According to MACE-MPA-0 (machine-learned potential), RuY (P6<sub>3</sub>/mmc) has an isotropic shear modulus μ (Hill approximation) of 33.49 GPa, an E<sub>VRH</sub> of 88.94 GPa, an elastic stiffness c11 of 113.6 GPa, an elastic stiffness c12 of 47.29 GPa, an elastic stiffness c13 of 73.41 GPa and an elastic stiffness c33 of 213.7 GPa.
According to PET-OMAD-S+D3(BJ) (machine-learned potential), Al<sub>8</sub>PAs<sub>5</sub>Sb<sub>2</sub> (R3m) has an isotropic shear modulus μ (Hill approximation) of 33.14 GPa, an E<sub>VRH</sub> of 85.55 GPa, an elastic stiffness c11 of 116.5 GPa, an elastic stiffness c12 of 46.03 GPa, an elastic stiffness c13 of 38.89 GPa and an elastic stiffness c33 of 132.4 GPa.
According to MACE-MPA-0 (machine-learned potential), ZrHf<sub>3</sub>B<sub>2</sub>S<sub>2</sub> (P3m1) has an isotropic shear modulus μ (Hill approximation) of 107.2 GPa, an E<sub>VRH</sub> of 262.9 GPa, an elastic stiffness c11 of 313.5 GPa, an elastic stiffness c12 of 102.1 GPa, an elastic stiffness c13 of 86.24 GPa and an elastic stiffness c33 of 268.6 GPa.
At the PET-OMAD-S (machine-learned potential) level, Mg<sub>4</sub>Rb<sub>2</sub>KCsSb<sub>4</sub> (I4mm) shows an isotropic shear modulus μ (Hill approximation) of 13.02 GPa, an E<sub>VRH</sub> of 32.27 GPa, a maximum zone-centre vibrational frequency of the computational cell of 257.8 cm^-1, an E<sub>mix</sub> (ref. CsRbMg<sub>2</sub>Sb<sub>2</sub> and KRbMg<sub>2</sub>Sb<sub>2</sub>, both P4mm) of 1.312 meV atom⁻¹, a Poisson's ratio from the Hill-averaged bulk and shear moduli of 0.239 and an aggregate compressional wave velocity V<sub>P</sub> of 3.136 km/s.
According to PET-OMat-S (machine-learned potential), Zn<sub>3</sub>BeSeTe<sub>3</sub> (Pmm2) has an isotropic shear modulus μ (Hill approximation) of 25.92 GPa, an E<sub>VRH</sub> of 65.87 GPa, a Poisson's ratio from the Hill-averaged bulk and shear moduli of 0.271, an aggregate compressional wave velocity V<sub>P</sub> of 3.948 km/s, a transverse sound velocity v<sub>t</sub> of the polycrystalline aggregate of 2.214 km/s and a θ<sub>D</sub> from elastic constants of 247.1 K.
At the MACE-MPA-0 (machine-learned potential) level, ScMg3AlO6 (R3m) shows an isotropic shear modulus μ (Hill approximation) of 58.35 GPa, an E<sub>VRH</sub> of 154.3 GPa, an elastic stiffness c11 of 230.5 GPa, an elastic stiffness c12 of 121.5 GPa, an elastic stiffness c13 of 94.99 GPa and an elastic stiffness c33 of 220.6 GPa.
At the rVV10 level, W<sub>2</sub>Te<sub>3</sub>Se (Cm) shows an isotropic shear modulus μ (Hill approximation) of 29.38 GPa, an E<sub>VRH</sub> of 71.53 GPa, a maximum zone-centre vibrational frequency of the computational cell of 249.2 cm^-1, an E<sub>mix</sub> (ref. WSe<sub>2</sub> and WTe<sub>2</sub>, both P63/mmc) of 14.69 meV atom⁻¹ and a Poisson's ratio from the Hill-averaged bulk and shear moduli of 0.217.
According to MACE-MPA-0 (machine-learned potential), SnRh<sub>5</sub> (R32) has an isotropic shear modulus μ (Hill approximation) of 76.51 GPa, an E<sub>VRH</sub> of 206.4 GPa, an elastic stiffness c11 of 365.0 GPa, an elastic stiffness c12 of 187.7 GPa, an elastic stiffness c13 of 154.0 GPa and an elastic stiffness c33 of 335.9 GPa.
At the EAM (force field) level, AuTi<sub>2</sub> (I4/mmm) (remark: doubtful: it relaxed to a cell whose proportions differ from the given one's by over 8%) shows an isotropic shear modulus μ (Hill approximation) of 26.93 GPa, an E<sub>VRH</sub> of 74.68 GPa, an elastic stiffness c11 of 161.8 GPa, an elastic stiffness c12 of 65.56 GPa, an elastic stiffness c13 of 100.6 GPa and an elastic stiffness c33 of 130.0 GPa.
According to SevenNet-0 (machine-learned potential), HgCuNaSiSSe<sub>3</sub> (P1) has an isotropic shear modulus μ (Hill approximation) of 7.78 GPa, an E<sub>VRH</sub> of 21.52 GPa, a Poisson's ratio from the Hill-averaged bulk and shear moduli of 0.382, an aggregate compressional wave velocity V<sub>P</sub> of 2.912 km/s, a transverse sound velocity v<sub>t</sub> of the polycrystalline aggregate of 1.272 km/s and a θ<sub>D</sub> from elastic constants of 145.8 K.
At the PET-OMat-S (machine-learned potential) level, MnAgGa (P63/mmc) shows an isotropic shear modulus μ (Hill approximation) of 23.81 GPa, an E<sub>VRH</sub> of 65.32 GPa, an elastic stiffness c11 of 135.6 GPa, an elastic stiffness c12 of 103.6 GPa, an elastic stiffness c13 of 41.50 GPa and an elastic stiffness c33 of 131.3 GPa.
According to PBEsol, SnLiNaF<sub>6</sub> (P312) has an isotropic shear modulus μ (Hill approximation) of 25.50 GPa, an E<sub>VRH</sub> of 65.17 GPa, an elastic stiffness c11 of 74.16 GPa, an elastic stiffness c12 of 29.60 GPa and an elastic stiffness c13 of 36.98 GPa.
At the PBEsol level, Ba3Zn2Sb4 (C2/m) shows an isotropic shear modulus μ (Hill approximation) of 20.87 GPa, an E<sub>VRH</sub> of 52.52 GPa, a Poisson's ratio from the Hill-averaged bulk and shear moduli of 0.258, an aggregate compressional wave velocity V<sub>P</sub> of 3.291 km/s, a transverse sound velocity v<sub>t</sub> of the polycrystalline aggregate of 1.879 km/s and a θ<sub>D</sub> from elastic constants of 195.6 K.
According to PET-MAD-S 1.6+D3(BJ) (machine-learned potential), Cd4MgSe2Te3 (R3m) has an isotropic shear modulus μ (Hill approximation) of 13.35 GPa, an E<sub>VRH</sub> of 36.24 GPa, an elastic stiffness c11 of 63.99 GPa, an elastic stiffness c12 of 31.84 GPa, an elastic stiffness c13 of 30.17 GPa and an elastic stiffness c33 of 67.94 GPa.
At the EAM (force field) level, Pd<sub>3</sub>Mo (Pmm2) shows an isotropic shear modulus μ (Hill approximation) of 32.74 GPa, an E<sub>VRH</sub> of 91.67 GPa, a Poisson's ratio from the Hill-averaged bulk and shear moduli of 0.400, an aggregate compressional wave velocity V<sub>P</sub> of 4.216 km/s, a transverse sound velocity v<sub>t</sub> of the polycrystalline aggregate of 1.721 km/s and a θ<sub>D</sub> from elastic constants of 232.2 K.
At the PET-OMat-S (machine-learned potential) level, Pt<sub>2</sub>MoZr<sub>3</sub>Si<sub>3</sub> (Amm2) shows an isotropic shear modulus μ (Hill approximation) of 82.65 GPa, an E<sub>VRH</sub> of 214.2 GPa, a Poisson's ratio from the Hill-averaged bulk and shear moduli of 0.296, an aggregate compressional wave velocity V<sub>P</sub> of 5.522 km/s, a transverse sound velocity v<sub>t</sub> of the polycrystalline aggregate of 2.974 km/s and a θ<sub>D</sub> from elastic constants of 387.0 K.
According to PET-OMAD-S (machine-learned potential), YPd5Si (P4/mmm) has an isotropic shear modulus μ (Hill approximation) of 60.15 GPa, an E<sub>VRH</sub> of 159.3 GPa, an elastic stiffness c11 of 220.2 GPa, an elastic stiffness c12 of 132.1 GPa, an elastic stiffness c13 of 104.9 GPa and an elastic stiffness c33 of 238.2 GPa.
According to SevenNet-0 (machine-learned potential), LiKSe (P-6m2) has an isotropic shear modulus μ (Hill approximation) of 14.03 GPa, an E<sub>VRH</sub> of 34.66 GPa, an elastic stiffness c11 of 50.49 GPa, an elastic stiffness c12 of 15.81 GPa, an elastic stiffness c13 of 7.66 GPa and an elastic stiffness c33 of 37.07 GPa.
At the rVV10 level, ThNa<sub>2</sub>BrCl<sub>5</sub> (Cm) shows an isotropic shear modulus μ (Hill approximation) of 6.43 GPa, an E<sub>VRH</sub> of 16.66 GPa, a maximum zone-centre vibrational frequency of the computational cell of 273.8 cm^-1, an E<sub>mix</sub> (ref. Na<sub>2</sub>ThBr<sub>6</sub> and Na<sub>2</sub>ThCl<sub>6</sub>, both P-31m) of 1.517 meV atom⁻¹ and a Poisson's ratio from the Hill-averaged bulk and shear moduli of 0.297.
According to PET-OMAD-S (machine-learned potential), Sc<sub>2</sub>Te<sub>3</sub> (R-3c) has an isotropic shear modulus μ (Hill approximation) of 24.19 GPa, an E<sub>VRH</sub> of 61.72 GPa, an elastic stiffness c11 of 69.71 GPa, an elastic stiffness c12 of 25.88 GPa, an elastic stiffness c13 of 36.27 GPa and an elastic stiffness c33 of 80.80 GPa.
At the HSE06 level, Ti<sub>2</sub>ZrB<sub>6</sub> (R-3m) shows an isotropic shear modulus μ (Hill approximation) of 264.9 GPa, an E<sub>VRH</sub> of 594.7 GPa, an elastic stiffness c11 of 659.5 GPa, an elastic stiffness c12 of 66.54 GPa, an elastic stiffness c13 of 111.9 GPa and an elastic stiffness c33 of 478.1 GPa.
At the PET-OMat-S (machine-learned potential) level, NbTiZr<sub>2</sub>N<sub>4</sub> (P3m1) shows an isotropic shear modulus μ (Hill approximation) of 119.8 GPa, an E<sub>VRH</sub> of 309.7 GPa, an elastic stiffness c11 of 455.9 GPa, an elastic stiffness c12 of 152.8 GPa, an elastic stiffness c13 of 133.5 GPa and an elastic stiffness c33 of 495.5 GPa.
According to PBEsol, LiZnSbO4 (I-4) has an isotropic shear modulus μ (Hill approximation) of 14.89 GPa, an E<sub>VRH</sub> of 40.23 GPa, an elastic stiffness c11 of 44.27 GPa, an elastic stiffness c12 of 38.85 GPa and an elastic stiffness c13 of 53.10 GPa.
According to PBEsol, KMgBiBr6 (P312) has an isotropic shear modulus μ (Hill approximation) of 5.47 GPa, an E<sub>VRH</sub> of 14.42 GPa, an elastic stiffness c11 of 29.65 GPa, an elastic stiffness c12 of 16.03 GPa and an elastic stiffness c13 of 9.28 GPa.
According to MACE-MPA-0 (machine-learned potential), GaZr<sub>2</sub>Mg<sub>2</sub> (I4/mmm) has an isotropic shear modulus μ (Hill approximation) of 35.36 GPa, an E<sub>VRH</sub> of 90.02 GPa, an elastic stiffness c11 of 115.6 GPa, an elastic stiffness c12 of 44.71 GPa, an elastic stiffness c13 of 50.30 GPa and an elastic stiffness c33 of 80.06 GPa.
According to PET-MAD-S 1.6 (machine-learned potential), AlLiTe<sub>2</sub> (P-3m1) has an isotropic shear modulus μ (Hill approximation) of 16.63 GPa, an E<sub>VRH</sub> of 43.53 GPa, an elastic stiffness c11 of 79.45 GPa, an elastic stiffness c12 of 35.54 GPa, an elastic stiffness c13 of 18.07 GPa and an elastic stiffness c33 of 52.85 GPa.
According to PBEsol, Cd2Hg2ZnTe5 (Cm) has an isotropic shear modulus μ (Hill approximation) of 15.54 GPa, an E<sub>VRH</sub> of 41.60 GPa, a Poisson's ratio from the Hill-averaged bulk and shear moduli of 0.339, an aggregate compressional wave velocity V<sub>P</sub> of 3.082 km/s, a transverse sound velocity v<sub>t</sub> of the polycrystalline aggregate of 1.522 km/s and a θ<sub>D</sub> from elastic constants of 158.7 K.
At the PET-OMAD-S (machine-learned potential) level, WScN<sub>3</sub> (P2<sub>1</sub>/m) shows an isotropic shear modulus μ (Hill approximation) of 56.74 GPa, an E<sub>VRH</sub> of 149.2 GPa, a Poisson's ratio from the Hill-averaged bulk and shear moduli of 0.314, an aggregate compressional wave velocity V<sub>P</sub> of 5.663 km/s, a transverse sound velocity v<sub>t</sub> of the polycrystalline aggregate of 2.947 km/s and a θ<sub>D</sub> from elastic constants of 409.6 K.
According to PBEsol+D3, ZnSb<sub>2</sub>Te (R3m) has an isotropic shear modulus μ (Hill approximation) of 19.32 GPa, an E<sub>VRH</sub> of 51.28 GPa, an elastic stiffness c11 of 75.48 GPa, an elastic stiffness c12 of 37.95 GPa, an elastic stiffness c13 of 33.78 GPa and an elastic stiffness c33 of 83.28 GPa.
According to MACE-MPA-0 (machine-learned potential), AlInBeTe<sub>4</sub> (I-4) has an isotropic shear modulus μ (Hill approximation) of 19.58 GPa, an E<sub>VRH</sub> of 49.81 GPa, an elastic stiffness c11 of 50.67 GPa, an elastic stiffness c12 of 24.86 GPa, an elastic stiffness c13 of 30.62 GPa and an elastic stiffness c33 of 56.46 GPa.
At the PET-OMat-S (machine-learned potential) level, Mg<sub>2</sub>Zn<sub>2</sub>SeTe<sub>3</sub> (R3m) shows an isotropic shear modulus μ (Hill approximation) of 16.89 GPa, an E<sub>VRH</sub> of 44.42 GPa, an elastic stiffness c11 of 67.94 GPa, an elastic stiffness c12 of 28.78 GPa, an elastic stiffness c13 of 23.18 GPa and an elastic stiffness c33 of 74.41 GPa.
According to SevenNet-0 (machine-learned potential), MgK<sub>2</sub>BrClI<sub>2</sub> (Immm) has an isotropic shear modulus μ (Hill approximation) of 6.95 GPa, an E<sub>VRH</sub> of 18.53 GPa, a maximum zone-centre vibrational frequency of the computational cell of 238.1 cm^-1, a Poisson's ratio from the Hill-averaged bulk and shear moduli of 0.334, an aggregate compressional wave velocity V<sub>P</sub> of 2.951 km/s and a transverse sound velocity v<sub>t</sub> of the polycrystalline aggregate of 1.474 km/s.